Simulation summary

Pb2BiTaO6 (I4/m) by PBE0@PBE => calculated E_g 2.9 eV
rock-salt RbBr, at 2 GPa by r2SCAN meta-GGA => calculated E_g (direct) 5.183 eV [experiment: RbBr (rock salt, Fm-3m) at ambient pressure: band gap 7.2 eV (mostly low-temperature values)]
Si3CGe2 (P3m1), +3% equibiaxial strain in (0001), other strain components zero by GGA-PBEsol => calculated E_g 0.0 eV
NiNaTlF4 (I4mm) by GGA-PBE => magnetic moment 0.3 μB/atom